A (01-111)-oriented surface of skippenite (Bi2TeSe2) (R-3m) (top layer Se, then Bi and Te) was studied in r²SCAN+rVV10, where its surface energy per unit area equals 0.34 J/m^2.
A (21-34)-oriented surface of MgHfN2 (R-3m) (top layer MgHfN2, then MgHfN2) was studied in r²SCAN, where its surface energy per unit area equals 2.08 J/m^2.
The (0001) surface of NiAs-type RhBi (P63/mmc) (ending in half a plane of Rh over Bi) was studied in r²SCAN, where its surface energy per unit area equals 1.33 J/m^2.
Within r²SCAN, a (100)-oriented surface of LiSrN (P42/mmc) (top layer half a plane of Li2N, then Sr2N) is found to have a surface energy per unit area of 0.82 J/m^2.